InGaZnO4 glass, reaction Zn-O + H2O → Zn-OH + H-O of one molecule with one Zn-O bond, one typical reaction site, bond length 1.89 Å, first shell of the attacked Zn: 4 O, of the leaving O: 2 Ga and 1 Zn at 114° and 128° to the bond; PBE0-D3(BJ) on r2SCAN+rVV10 geometries (remark: barely checked against measurements; a learned potential made the glass; other bonds change too; probably about 0.2 eV too low, to judge by coupled cluster on molecules; the search is unsure in glasses with a metal; includes the molecule's move from another atom, where it may react more easily; the attacked bond doesn't fully break); barrier height from the molecule's lowest-energy configuration adjacent to the bond: 1.44 eV
hydrogen-covered silicon (001) 2×1 surface, reaction SiHSiH3(g) + H* → SiH2(SiH3)* (insertion in a surface bond) at a surface Ge atom next to Ge, surface cell area 2.36 nm²; r2SCAN+rVV10 (remark: not checked against measurements; no saddle was found); barrier height with respect to the start of the path: 0.00 eV
bare Ru(0001), reaction acetone → C3H5O* + H* (by C-H scission), 1.01 nm² cell; r2SCAN+rVV10 (remark: this method missed its lab check on barriers); activation energy from the adsorbed state: 0.31 eV; apparent barrier (transition state vs. separated reactants): -0.98 eV
Cu2O(100) with 5.6 bridging OH per 100 Å² (model for the native oxide on copper), reaction AlMe2(OiPr) → AlMe(OiPr)* + Me* (AlMe2(OiPr) = isopropoxodimethylaluminium), 1.43 nm² surface unit cell; HSE06-D3(BJ)//r2SCAN+rVV10 (remark: r2SCAN+rVV10 missed its lab check on barriers; includes a rearrangement of the surface); activation energy from the adsorbed state: 1.30 eV
clean Si(001)-2×1, strained by +3.0% in its plane, with its top layer of P, reaction 2 P (top layer) → P2(g) + a dimer vacancy (desorption of a group V dimer) at the two atoms of one dimer (bare P and bare P), surface cell area 2.51 nm²; RPBE//r2SCAN+rVV10 (remark: not checked against measurements; for the first to leave a perfect terrace; no saddle was found); forward activation energy: 4.46 eV
Cu(111) at a terrace loading of 1.1 Br/nm², etch step *Cu + *Br → CuBr(g) (the Cu is an adatom, and takes Br from the terrace), surface unit cell of 0.88 nm²; rev-vdW-DF2//r2SCAN+rVV10 (remark: not checked against measurements); barrier height: 0.10 eV; reverse barrier from the adsorbed products: 0.04 eV; overall activation barrier including product desorption (maximum energy increase from any state to a subsequent one): 2.40 eV
bare TiN(100) surface, reaction MoOCl4 → MoOCl3* + Cl* at a full inhibitor layer of butylphosphonic acid (bound by BuPO3H2 → PC4H10O3* + ½ H2; 5.6 per nm²), less one molecule per cell,, 1.78 nm² surface unit cell; r2SCAN+rVV10 (remark: not checked against measurements; from a constrained structure, not a true saddle; its electronic state is in doubt; the adsorbed precursor is ionized, so this holds only at about one per cell); activation energy from the adsorbed state: 0.57 eV
H-terminated Si(100)-(2×1) with one H per dimer atom, reaction Si-H* + Zr(NMe2)4 → Si-Zr(NMe2)3* + HNMe2 (ligand exchange on a hydrogen-ended surface), surface cell area 1.18 nm²; ωB97M-V//r2SCAN+rVV10 (remark: not checked against measurements); activation barrier relative to the adsorbed state: 0.74 eV; apparent activation energy (TS relative to the separated reactants): -0.06 eV; reverse barrier from the adsorbed products: 0.79 eV; effective energy barrier including the desorption step (largest climb from any state to any later state): 0.74 eV
bare W(110), reaction Mo(NMe2)4 → C8H23MoN4* + H* (by C-H scission; Mo(NMe2)4 = tetrakis(dimethylamido)molybdenum), 1.13 nm² cell; optB88-vdW//r2SCAN+rVV10 (remark: r2SCAN+rVV10 missed its lab check on barriers; a lower, reacted state exists; other bonds change too; the adsorbed molecule has a nearly broken bond); activation energy from the adsorbed state: 0.56 eV
F-passivated Ge(111), reaction H2(g) + F* → H* + HF(g) (exchange with a surface group; the two bonds swap partners) at a surface Ge atom, surface cell area 1.25 nm²; HSE06-D3(BJ)//r2SCAN+rVV10 with a ωB97M-V cluster correction (remark: not checked against measurements); activation barrier relative to the adsorbed state: 1.76 eV; apparent activation energy (TS relative to the separated reactants): 1.71 eV
monolayer MoSe2, etch step Cl2(g) → Cl (held as an anion, near the surface but with no covalent bond to it) + Cl (on 1 Se) (Cl2 breaking its Cl-Cl bond), surface unit cell of 1.51 nm²; r2SCAN+rVV10 (remark: not checked against measurements); activation barrier relative to the adsorbed state: 1.06 eV; energy of the transition state relative to the isolated reactants: 0.77 eV; reverse reaction barrier: 0.24 eV
Mo(110) at a terrace loading of 3.6 F/nm², etch step *MoOF3 + *F → MoOF4(g) (the Mo is an adatom, and takes F from the terrace), surface unit cell of 1.12 nm²; rev-vdW-DF2//r2SCAN+rVV10 (remark: not checked against measurements; a lower path may exist; other bonds change too; the saddle may be that of another motion); barrier height: 1.23 eV; reverse barrier from the adsorbed products: 0.99 eV; overall activation barrier including product desorption (maximum energy increase from any state to a subsequent one): 4.12 eV